Calculated properties

| Compound | Space group | Case | Method | Remark | Surface energy [J/m²] |
|---|---|---|---|---|---|
| (11-20)-oriented Sc2PBi surface | R3m | t_film = 3.7 Å | MS0 | doubtful: it includes the strain energy of another functional's geometry | 0.90 |
| K2AuCoO4 | Amm2 | (010) surface, 6.6 Å film | SevenNet-0+D3(BJ) (machine-learned potential) | - | 0.36 |
| (010)-oriented VCr surface | Cmmm | t_film = 4.1 Å | r2SCAN meta-GGA | - | 3.05 |
| (100)-oriented Ti2NiZn5 surface | I4/mmm | t_film = 3.8 Å | PBEsol+SOC | - | 1.62 |
| (101)-oriented Rh5Zn surface | P4/mmm | t_film = 13.1 Å | r2SCAN+D3(BJ)-ATM | - | 2.61 |
| (100)-oriented CaNi2Ga2 surface | I4/mmm | t_film = 4.1 Å | MACE-MPA-0 (machine-learned potential) | - | 1.01 |
| (110)-oriented ThSe surface | Pm-3m | t_film = 10.2 Å | r2SCAN meta-GGA | - | 1.08 |
| (11-20)-oriented Mg2PtSn surface | P6_3/mmc | t_film = 11.5 Å | r2SCAN+SOC | - | 0.89 |
| (001)-oriented NaP surface | P2_12_12_1 | t_film = 15.1 Å | MACE-MPA-0 (machine-learned potential) | - | 0.37 |
| UOS | P4/nmm | (100) surface, 5.6 Å film | MACE-MPA-0 (machine-learned potential) | - | 0.98 |
| (110)-oriented Co2GaGe surface | Fm-3m | t_film = 8.1 Å | r2SCAN meta-GGA | doubtful: it includes the strain energy of another functional's geometry | 1.22 |
| (001)-oriented Hf5CN4 surface | I4/mmm | t_film = 11.3 Å | DFT (PBEsol) | - | 1.79 |
| RhNi3 | I4/mmm | (100) surface, 3.5 Å film | SevenNet-l3i5 (machine-learned potential) | - | 1.59 |
| (100)-oriented Cd4ZnSTe4 surface | Imm2 | t_film = 4.4 Å | r2SCAN meta-GGA | doubtful: it includes the strain energy of another functional's geometry | 0.25 |
| (100)-oriented ZrTiAs2Te2 surface | Imm2 | t_film = 5.4 Å | HISS | doubtful: it includes the strain energy of another functional's geometry | 0.88 |
| (110)-oriented CoNiCu surface | P4mm | t_film = 3.5 Å | EAM (force field) | - | 1.87 |
| (110)-oriented CoAg3Cu2 surface | C2/m | t_film = 10.3 Å | r2SCAN meta-GGA | - | 1.32 |
| Pd8SbSe2 | C2/m | (100) surface, 13.9 Å film | r2SCAN meta-GGA | - | 0.59 |
| (110)-oriented MgAuIn surface | F-43m | t_film = 6.8 Å | DFT (PBEsol) | - | 0.91 |
| (010)-oriented Ti3Ir2NiInAl2 surface | Amm2 | t_film = 12.5 Å | DFT (PBEsol) | - | 2.80 |
| (101)-oriented AgCu surface | P4/nmm | t_film = 8.3 Å | DFT (PBEsol) | - | 1.42 |
| MgYCu2 | Fm-3m | (110) surface, 7.0 Å film | DFT (PBEsol) | - | 1.20 |
| (0001)-oriented La2Pd6B surface | R-3m | t_film = 10.3 Å | r2SCAN meta-GGA | - | 0.93 |
| (001)-oriented Ta6Mo5Co surface | Immm | t_film = 6.7 Å | PBEsol+SOC | doubtful: it includes the strain energy of another functional's geometry | 3.15 |